Simulation summary

Pb3S2Se [P-3m1, No. 164] (-0.75% uniaxial strain parallel to [0001]) was studied in SevenNet-0 (machine-learned potential), where its energy relative to the unstrained structure equals 0.171 meV/atom and its uniaxial stress σ (positive in tension) equals -0.258 GPa.
Within Tersoff (force field), C2Si3 [Cm, No. 8] (-2.4% uniaxial strain parallel to [100]) is found to have an energy relative to the unstrained structure of 10.44 meV/atom and a uniaxial stress σ (positive in tension) of -11.60 GPa.
delta-WN [P-6m2] (+0.8% biaxial strain in the (0001) plane) was studied in SevenNet-l3i5 (machine-learned potential), where its energy relative to the unstrained structure equals 2.484 meV/atom and its average of the two in-plane principal stresses (tension taken as positive) equals 4.716 GPa.
Within PW91, Cd2TeSe [P-4m2, No. 115] ((001)-plane biaxial strain: -1.5%) is found to have an energy relative to the unstrained structure of 1.932 meV/atom and an average of the two in-plane principal stresses (tension taken as positive) of -0.626 GPa.
Within GGA-PBEsol, a free-standing 2D crystal of Sb2Se2Te (biaxially strained in plane by +1.5%) is found to have an energy relative to the unstrained structure of 3.481 meV/atom and an average in-plane stress (tensile positive) of 1.290 N/m.
Within MEAM (force field), hcp titanium (under biaxial strain of +2.4% in the (0001) plane, other dimensions fixed) is found to have an energy relative to the unstrained structure of 14.79 meV/atom and an average of the two in-plane principal stresses (tension taken as positive) of 5.290 GPa.
Within PET-OMat-S+D3(BJ) (machine-learned potential), hafnium titanate [P21, No. 4] (under biaxial strain of -2.25% in the (001) plane, other dimensions fixed) is found to have an energy relative to the unstrained structure of 18.14 meV/atom and an average of the two in-plane principal stresses (tension taken as positive) of -12.82 GPa.
Pd3Ag3Sn2 [Pmm2, No. 25] (under biaxial strain of +3% in the (001) plane, other dimensions fixed) was studied in MACE-MPA-0 (machine-learned potential), where its energy relative to the unstrained structure equals 18.19 meV/atom and its average of the two in-plane principal stresses (tension taken as positive) equals 4.986 GPa.
NaMo6Se8 [R-3, No. 148] (under biaxial strain of +3% in the (10-10) plane, other dimensions fixed) was studied in MACE-MPA-0 (machine-learned potential), where its energy relative to the unstrained structure equals 9.091 meV/atom and its average of the two in-plane principal stresses (tension taken as positive) equals 2.033 GPa.
4H-silicon carbide ((0001)-plane biaxial strain: +0.8%) was studied in GGA-PBE, where its energy relative to the unstrained structure equals 2.348 meV/atom and its average of the two in-plane principal stresses (tension taken as positive) equals 4.493 GPa.
Cd3SeTe2 [P3m1, No. 156] (+2% uniaxial strain parallel to [0001]) was studied in PET-MAD-S 1.6 (machine-learned potential), where its energy relative to the unstrained structure equals 1.973 meV/atom and its uniaxial stress σ (positive in tension) equals 1.004 GPa.
Within rigid-ion Morse (force field), cubic BaTiO3 [Pm-3m] (-2.4% uniaxial strain along [111]) is found to have an energy relative to the unstrained structure of 7.329 meV/atom and a uniaxial stress σ (positive in tension) of -7.665 GPa.
Within GFN1-xTB (tight binding), InGa4N5 [R3m] (+3% biaxial strain in the (0001) plane, other dimensions held) is found to have an energy relative to the unstrained structure of 15.87 meV/atom and an average of the two in-plane principal stresses (tension taken as positive) of 5.774 GPa.
RbZn4As3 [P4/mmm, No. 123] (-0.8% uniaxial strain parallel to [110]) was studied in rev-vdW-DF2, where its energy relative to the unstrained structure equals 0.170 meV/atom and its uniaxial stress σ (positive in tension) equals -0.312 GPa.
PtPd2NiSi4 [Pm, No. 6] (+1% uniaxial strain parallel to [010]) was studied in PET-OMAD-S (machine-learned potential), where its energy relative to the unstrained structure equals 0.381 meV/atom and its uniaxial stress σ (positive in tension) equals 0.875 GPa.
arsenic trichloride [P212121, No. 19] (-3% uniaxial strain parallel to [001]) was studied in rev-vdW-DF2, where its energy relative to the unstrained structure equals 1.413 meV/atom and its uniaxial stress σ (positive in tension) equals -0.519 GPa.
Ga3Al3As5Sb [Cm, No. 8] ((001)-plane biaxial strain: +2%) was studied in GFN1-xTB (tight binding), where its energy relative to the unstrained structure equals 6.544 meV/atom and its average of the two in-plane principal stresses (tension taken as positive) equals 2.168 GPa.
Within rigid-ion Morse (force field), MgZnO2 [Cm, No. 8] ((001)-plane biaxial strain: -3%) is found to have an energy relative to the unstrained structure of 10.58 meV/atom and an average of the two in-plane principal stresses (tension taken as positive) of -4.807 GPa.
Within LDA, In5P2As2Sb [Imm2, No. 44] ((001)-plane biaxial strain: -1.5%) is found to have an energy relative to the unstrained structure of 3.211 meV/atom and an average of the two in-plane principal stresses (tension taken as positive) of -1.264 GPa.
Within Buckingham (force field), titanium dioxide [P3121, No. 152] (-0.8% uniaxial strain parallel to [1-100]) is found to have an energy relative to the unstrained structure of 0.127 meV/atom and a uniaxial stress σ (positive in tension) of -0.231 GPa.
Within PET-OMAD-S (machine-learned potential), BaGa2As2 [P21/c, No. 14] ((010)-plane biaxial strain: -4.5%) is found to have an energy relative to the unstrained structure of 28.38 meV/atom and an average of the two in-plane principal stresses (tension taken as positive) of -4.222 GPa.
hafnium tetrachloride [P2/c, No. 13] (-0.5% uniaxial strain parallel to [001]) was studied in PET-OMAD-S+D3(BJ) (machine-learned potential), where its energy relative to the unstrained structure equals 0.070 meV/atom and its uniaxial stress σ (positive in tension) equals -0.185 GPa.
CdHgSe2 [P3m1, No. 156] (-1.2% uniaxial strain parallel to [1-100]) was studied in Stillinger-Weber (force field), where its energy relative to the unstrained structure equals 0.855 meV/atom and its uniaxial stress σ (positive in tension) equals -0.814 GPa.
Within GGA-PBEsol, KSrHfBiO6 [F-43m] (+2.25% biaxial strain in the (001) plane, other dimensions held) is found to have an energy relative to the unstrained structure of 15.36 meV/atom and an average of the two in-plane principal stresses (tension taken as positive) of 7.539 GPa.